DFT results

formula & space group & case & theory & remark & electron affinity [eV] & experimental value \\
\hline
monoclinic silicon(IV) sulfide & P2$_{1}$/c & 2D form, 2-layer slab & DFT (LDA) & - & 3.59 & - \\
Hg3AsSe4I & P63mc & sheet, 1 layer & HSE06@PBE & doubtful & 3.62 & - \\
Ta2O5 & Cmmm & (010) surface, 6.6 Å film & LAK & - & 3.38 & Ta2O5 (phase not stated): electron affinity = 3.3 eV \\
orthorhombic Ga$_{3}$NAs$_{2}$ & Imm2 & (100) surface plane, 5.7 Å slab & DFT-r2SCAN & - & 4.38 & - \\
hexagonal aluminum indium oxide (AlInO$_{3}$) & P6$_{3}$/mmc & (10-10) surface plane, 8.5 Å slab & DFT-r2SCAN & - & 3.96 & - \\
GeSiO4 & P2/c & (001) surface, 7.0 Å film & HSE06@PBE & - & 3.73 & - \\
monoclinic ordered BiSbSe$_{0.5}$Te$_{2.5}$ & Pm & 2D form, 1 ML & DFT-HSE06 & doubtful & 4.33 & - \\
hexagonal Ge$_{3}$C & P6$_{3}$mc & (11-20) surface plane, 7.3 Å slab & DFT-PBE & - & 4.10 & - \\
trigonal WSSe & P-3m1 & 2D form, 3-layer slab & HSE06@PBE & doubtful & 4.00 & - \\
β-trisilicon tetranitride & - & (0001) surface plane, 4.4 Å slab & DFT-PBEsol & - & 4.75 & Si3N4 (amorphous): electron affinity = 2 eV \\
gallium monophosphide & - & (110) surface plane, 7.8 Å slab & PBE0@PBE & - & 3.54 & electron affinity = 3.45 eV (single crystal, (110) face, cleaved surface, approximate preliminary value, photoemission) \\
2H-carborundum & - & (10-10) surface plane, H-terminated 8.0 Å slab & DFT-HSE06 & - & 1.63 & - \\